Simulation summary

Na2ZrGe2O7 (space group P-1); r²SCAN; density: 4.06 g/cm³; energy above competing phases: -6 meV/atom; cohesive energy: 5.34 eV/atom
calcium nitride bromide (Ca2NBr) (space group R-3m, #166); r²SCAN+rVV10; density: 3.60 g/cm³; energy above competing phases: -135 meV/atom; cohesive energy: 4.36 eV/atom
tricalcium dinitride (Ca3N2) (space group C2/m, #12); r²SCAN; density: 2.88 g/cm³; energy above competing phases: 39 meV/atom; cohesive energy: 4.08 eV/atom [observed: Ca3N2 (hexagonal): density = 2.62 g/cm³]
CsSbSnTe3 (space group P2_1/m, #11); r²SCAN+rVV10; density: 5.26 g/cm³; energy above competing phases: 6 meV/atom; cohesive energy: 2.95 eV/atom